DFT results

According to r2SCAN meta-GGA, Fe1 Ga2 Ti1 (#123) has a Ti 3d orbital occupancy per atom of 3.0, an EF-referenced center of mass of the occupied Ti 3d partial DOS of -1.63 eV, a Fe 3d orbital occupancy per atom of 6.7, an EF-referenced center of mass of the occupied Fe 3d partial DOS of -2.43 eV, a Ga 4s orbital occupancy per atom of 1.1 and an EF-referenced center of mass of the occupied Ga 4s partial DOS of -6.88 eV.

According to r2SCAN meta-GGA, B1 Ba1 F3 O1 (#14) has a Ba 5p orbital occupancy per atom of 5.9, a centre of gravity of the occupied Ba 5p states with respect to the top of the valence band of -9.21 eV, a B 2p orbital occupancy per atom of 0.9, a centre of gravity of the occupied B 2p states with respect to the top of the valence band of -5.27 eV, an O 2p orbital occupancy per atom of 5.0 and a centre of gravity of the occupied O 2p states with respect to the top of the valence band of -2.14 eV.

At the r2SCAN meta-GGA level, Cu6 Hf2 Y1 (#191) shows an Y 4d orbital occupancy per atom of 2.5, an EF-referenced center of mass of the occupied Y 4d partial DOS of -2.41 eV, a Hf 5d orbital occupancy per atom of 3.2, an EF-referenced center of mass of the occupied Hf 5d partial DOS of -2.41 eV, a Cu 3d orbital occupancy per atom of 9.7 and an EF-referenced center of mass of the occupied Cu 3d partial DOS of -3.35 eV.

According to r²SCAN+rVV10, AuGaSe2 (I-42m) has an Au 5d orbital occupancy per atom of 9.6, a centre of gravity of the occupied Au 5d states with respect to the top of the valence band of -2.99 eV, a Ga 4s orbital occupancy per atom of 1.1, a centre of gravity of the occupied Ga 4s states with respect to the top of the valence band of -6.64 eV, a Ga 4p orbital occupancy per atom of 1.7 and a Se 4p orbital occupancy per atom of 4.4.